Simulation summary

Q: What does hybrid DFT (HSE06) give for B-site ordered inverse spinel NiFe₂O₄ (#91)?
A: The theoretical electronic band gap is 3.01 eV.

Q: What does r²SCAN+rVV10 give for RbNa₃Tl₂I₆ (#12)?
A: The theoretical electronic band gap is 3.31 eV.

Task: estimate the DFT (r2SCAN) result for YTcO₄Br (#12).
Answer: theoretical electronic band gap 0.54 eV

Q: What does DFT (r2SCAN) give for RuRh2Ga3 (P4/mmm)?
A: The theoretical electronic band gap is 0.00 eV.

Task: estimate the r²SCAN+rVV10 result for Sr₆Bi₂PN (#14).
Answer: theoretical electronic band gap 0.95 eV

Q: What does hybrid DFT (HSE06) give for K₂BaHgSb₂ (#26)?
A: The theoretical electronic band gap is 0.31 eV.

Task: estimate the hybrid DFT (HSE06) result for Bi₃Mn₂O₇ (#4).
Answer: theoretical electronic band gap 2.41 eV

Q: What does hybrid DFT (HSE06) give for BaRu₂O₆ (#55)?
A: The theoretical electronic band gap is 1.68 eV.

Task: estimate the hybrid DFT (HSE06) result for Ac(BH₄)₃ (#226).
Answer: theoretical electronic band gap 6.55 eV

Q: What does hybrid DFT (HSE06) give for CaAsN (#11)?
A: The theoretical electronic band gap is 0.00 eV.

Q: What does hybrid DFT (HSE06) give for MnGaSe₃ (#36)?
A: The theoretical electronic band gap is 0.00 eV.

Q: What does DFT (r2SCAN) give for YIn (#63)?
A: The theoretical electronic band gap is 0.00 eV.

Q: What does DFT (r2SCAN) give for Ba₂Ca₂Mg (#139)?
A: The theoretical electronic band gap is 0.00 eV.

Task: estimate the hybrid DFT (HSE06) result for GdRu2SiP (I4mm).
Answer: theoretical electronic band gap 0.00 eV

Task: estimate the hybrid DFT (HSE06) result for Ba₃LuIr₂O₉ (#194).
Answer: theoretical electronic band gap 0.00 eV

Q: What does hybrid DFT (HSE06) give for GdCoSnH₂ (#194)?
A: The theoretical electronic band gap is 0.00 eV.

Q: What does hybrid DFT (HSE06) give for AcB₂O₄Br (#2)?
A: The theoretical electronic band gap is 5.90 eV.

Task: estimate the hybrid DFT (HSE06) result for C₂₁H₁₅NS₂ (#2).
Answer: theoretical electronic band gap 2.72 eV

Q: What does DFT (r2SCAN) give for Mg₂CuZn₃ (#194)?
A: The theoretical electronic band gap is 0.00 eV.

Q: What does hybrid DFT (HSE06) give for C₅H₇N₃O₃ (#14)?
A: The theoretical electronic band gap is 4.60 eV.

Task: estimate the DFT (r2SCAN) result for LaMg₁₀Zn₂ (#69).
Answer: theoretical electronic band gap 0.00 eV

Task: estimate the DFT (r2SCAN) result for Ba₁₁Sr₃ (#71).
Answer: theoretical electronic band gap 0.00 eV

Q: What does GW (G0W0@r²SCAN) give for Sr4Bi2O (I4/mmm)?
A: The theoretical electronic band gap is 1.89 eV.

Task: estimate the DFT (r2SCAN) result for Y₂ON (#15).
Answer: theoretical electronic band gap 0.00 eV